| compound | symmetry | method | result |
|---|---|---|---|
| Ta<sub>2</sub>CrC<sub>3</sub> | P-3m1, #164 | OFR2 | density of states within about 0.4 eV of the Fermi level 0.357 states/eV per atom; spin polarisation near the Fermi level 15.10 %; largest spin moment on one atom 2.295 μB |
| Ca<sub>2</sub>IrPtSn<sub>4</sub> | Amm2, #38 | r2SCAN meta-GGA | energy of formation -0.7 eV/atom |